HSE06 (partly with r²SCAN force constants) + T-matrix and Boltzmann transport predicts that Fe on C's site in 4H-SiC (P63mc) (4H polytype, quasi-cubic (k) C site, neutral, Fe relaxed off the site, like an interstitial beside a vacancy, 1e20 defects/cm³, averaged over directions) (remark: the same calculation in r2SCAN missed its lab check; from a small supercell, whose images affect the defect strongly) has a lattice thermal conductivity at 300 K with defect scattering from the mass difference only of 252 W m⁻¹ K⁻¹ and a lattice thermal conductivity κL at 300 K including only the force-constant perturbation of the defect of 207 W m⁻¹ K⁻¹.